r2SCAN+U predicts that Cs6MnHfO6 in No. 4 has an elastic shear modulus of 10 GPa and an E of 26 GPa.
When CuGaTe2 (I-42d) is measured, the Young's modulus is 60.4 GPa (chalcopyrite, ultrasound). r2SCAN+rVV10 gives chalcopyrite CuGaTe2 an elastic shear modulus of 28 GPa and an E of 73 GPa.
r2SCAN meta-GGA predicts that Na4AgPO4 in No. 14 has an elastic shear modulus of 17 GPa and an E of 44 GPa.
r2SCAN meta-GGA gives TiBeGe in No. 194 an elastic shear modulus of 98 GPa and an E of 235 GPa.
r2SCAN+rVV10 predicts that InGaS2 in No. 62 has an elastic shear modulus of 23 GPa and an E of 56 GPa.
r2SCAN+U+rVV10 gives NaTi2Cl9 in P63/m an elastic shear modulus of 9 GPa and an E of 22 GPa.
r2SCAN meta-GGA predicts that Ti3In in No. 139 has an elastic shear modulus of 59 GPa and an E of 148 GPa.
r2SCAN+U predicts that LaTiSbO6 in No. 149 has an elastic shear modulus of 57 GPa and an E of 151 GPa.
r2SCAN meta-GGA gives orthorhombic LaMnO3 an elastic shear modulus of 71 GPa and an E of 186 GPa.
As measured, DyTaO4 (phase not stated) has a Young's modulus of 135.45 GPa. r2SCAN meta-GGA predicts that M'-type DyTaO4 has an elastic shear modulus of 79 GPa and an E of 204 GPa.
r2SCAN+rVV10 gives TlAl2As3 in No. 36 an elastic shear modulus of 35 GPa and an E of 90 GPa.
r2SCAN+rVV10 predicts that In4P2Te3 in Imm2 has an elastic shear modulus of 21 GPa and an E of 54 GPa.